DFT results

According to r2SCAN+rVV10, the (010) surface of lanthanum silver oxide (La<sub>3</sub>AgO) (Cmcm, orthorhombic) has a work function Φ of 2.89 eV. According to r2SCAN, the (102) surface of Ba-Pd-In compound BaPdIn<sub>6</sub> (P4/mmm, tetragonal) has a work function Φ of 3.91 eV. According to r2SCAN+rVV10, the (101) surface of Co-Al compound CoAl<sub>6</sub> (Cmcm, orthorhombic) (no spin) has a work function Φ of 4.33 eV. According to r2SCAN, the (11-22) surface of Ba-Ag compound BaAg<sub>2</sub> (Imma, orthorhombic) has a work function Φ of 2.65 eV. At the r2SCAN level, the (100) surface of iron germanide (Fe<sub>7</sub>Ge<sub>3</sub>) (C2/m, monoclinic) shows a work function Φ of 4.38 eV. According to r2SCAN, the (312) surface of iron iridium silicide (Fe<sub>6</sub>IrSi) (P4/mmm, tetragonal) has a work function Φ of 4.27 eV. According to r2SCAN, a (10-11)-oriented α-zirconium surface (P6<sub>3</sub>/mmc, hexagonal) has a work function Φ of 3.81 eV. In the lab, Zr (P63/mmc) shows a work function of 4 eV (polycrystal, preferred literature value). According to r2SCAN, a (110)-oriented As1 Ge1 Ir1 surface (Pmn2<sub>1</sub>, orthorhombic) has a work function Φ of 4.87 eV. At the r2SCAN+rVV10 level, the (10-10) surface of Ho-Au-Al compound HoAu<sub>3</sub>Al<sub>7</sub> (R-3c, rhombohedral) shows a work function Φ of 4.22 eV. At the r2SCAN level, a (01-18)-oriented Ge3 Te4 surface (R-3m, rhombohedral) shows a work function Φ of 4.53 eV. At the r2SCAN+rVV10 level, the (01-12) surface of BiIn3Te2 (P-3m1) shows a work function Φ of 4.29 eV. According to r2SCAN, the (110) surface of La2Pd2Al (Immm) has a work function Φ of 2.54 eV. At the r2SCAN level, the (11-20) surface of Mn-Fe-Ga compound Mn<sub>4</sub>Fe<sub>2</sub>Ga<sub>3</sub> (P-3m1, trigonal) shows a work function Φ of 4.47 eV. At the r2SCAN level, the (100) surface of Sr-Rh-Ga compound SrRh<sub>2</sub>Ga<sub>3</sub> (Cmcm, orthorhombic) shows a work function Φ of 2.69 eV. According to r2SCAN, the (11-21) surface of Ta2N (P-31m) has a work function Φ of 4.18 eV. At the r2SCAN+rVV10 level, the (101) surface of Ca-In compound CaIn (I4/mmm, tetragonal) shows a work function Φ of 3.25 eV. According to r2SCAN, the (111) surface of MnP-type ZrTe (Pnma) has a work function Φ of 3.07 eV. According to r2SCAN+rVV10, the (101) surface of SiS (Pnma) has a work function Φ of 5.30 eV. At the r2SCAN+rVV10 level, a (0001)-oriented In2 Sb2 Se5 surface (P-3m1, trigonal) shows a work function Φ of 4.69 eV. According to r2SCAN, a (10-10)-oriented hexagonal Laves phase MgIr<sub>2</sub> surface has a work function Φ of 4.19 eV. At the PBEsol level, the (101) surface of titanium molybdenum carbide (Ti<sub>2</sub>Mo<sub>2</sub>C<sub>3</sub>) (C2/m, monoclinic) shows a work function Φ of 4.17 eV. At the r2SCAN level, a (120)-oriented N2 O1 Zr6 surface (Pnnm, orthorhombic) shows a work function Φ of 3.75 eV. According to PBEsol, the (100) surface of titanium nickel antimonide (TiNiSb) (F-43m, cubic) (no spin) has a work function Φ of 4.16 eV. At the r2SCAN level, the (100) surface of Mg6Pt (Cmcm) shows a work function Φ of 3.45 eV. According to r2SCAN, the (001) surface of cesium chromium telluride (Cs<sub>2</sub>Cr<sub>3</sub>Te<sub>6</sub>) (C2/m, monoclinic) has a work function Φ of 1.29 eV. At the r2SCAN level, the (010) surface of Ti-W compound TiW<sub>2</sub> (Fmmm, orthorhombic) shows a work function Φ of 4.70 eV. At the r2SCAN+rVV10 level, the (111) surface of LaGeBi (Cmcm) shows a work function Φ of 3.69 eV. At the r2SCAN level, a (0001)-oriented As1 Br2 Y2 surface (P-3m1, trigonal) shows a work function Φ of 3.81 eV. According to r2SCAN, the (021) surface of thorium nitride (Th<sub>6</sub>N<sub>5</sub>) (C2/m, monoclinic) has a work function Φ of 2.70 eV. According to PBEsol, a (010)-oriented S2 Sc3 Se1 surface (Immm, orthorhombic) has a work function Φ of 3.02 eV. According to r2SCAN, the (231) surface of Zr4Ir (I4/m) has a work function Φ of 3.61 eV. At the r2SCAN level, the (010) surface of Dy-Ni-Ga compound Dy<sub>2</sub>Ni<sub>3</sub>Ga<sub>5</sub> (Ibam, orthorhombic) shows a work function Φ of 3.86 eV.